* MgLaLuO4 in #107: SCAN enthalpy of formation -3.44 eV/atom
* CaMnSe3 in #87: vdW-DF-cx (remark: not the ground state; doubtful: it includes the strain energy of another functional's geometry) enthalpy of formation -0.96 eV/atom
* ordered SnS0.6Se1.4 in #8: PBE+D3(BJ) enthalpy of formation -0.41 eV/atom
* tungsten diphosphide (WP2) in #139: PBE+D3(BJ) enthalpy of formation -0.14 eV/atom
* HfV2Nb2N5 in #107: PBE (remark: doubtful: it includes the strain energy of another functional's geometry) enthalpy of formation -1.14 eV/atom
* DyCo3B4O12 in R32: PBE+U enthalpy of formation -2.37 eV/atom
* TiWAl4 in #38: PET-OMAD-S (machine-learned potential) enthalpy of formation -0.23 eV/atom
* Ru2Cu in #123: PBEsol (remark: doubtful: it includes the strain energy of another functional's geometry) enthalpy of formation 1.16 eV/atom
* Sn3P4 in #176: PBEsol enthalpy of formation 0.26 eV/atom
* Nb2CrSi6 in C222: r2SCAN enthalpy of formation -0.37 eV/atom
* K2TiWO6 in #123: r2SCAN+rVV10 (remark: doubtful: it includes the strain energy of another functional's geometry) enthalpy of formation -2.67 eV/atom
* KBiZr2O6 in #123: PW91 (remark: doubtful: it includes the strain energy of another functional's geometry) enthalpy of formation -2.58 eV/atom
* Ga2Al2AsSb3 in #6: PBEsol enthalpy of formation -0.16 eV/atom
* Ag2MnV3O10 in #6: PBE+U enthalpy of formation -1.83 eV/atom
* In2Ga3NAs4 in R3m: SevenNet-l3i5+D3(BJ) (machine-learned potential) enthalpy of formation -0.15 eV/atom
* ordered GaP0.6As0.4 in #160: LDA (remark: doubtful: it includes the strain energy of another functional's geometry) enthalpy of formation -0.34 eV/atom